DFT results

| crystal | symmetry | theory | λ | percentage of the electron-phonon coupling constant λ from the three lowest branches [%] | Tc [K] | Tc^aniso [K] | superconducting transition temperature from the McMillan formula [K] | Allen–Dynes Tc [K] |
|---|---|---|---|---|---|---|---|---|
| TiW3 | Fm-3m | r²SCAN | 0.37 | 34 | 0.17 | 0.19 | 0.20 | 0.20 |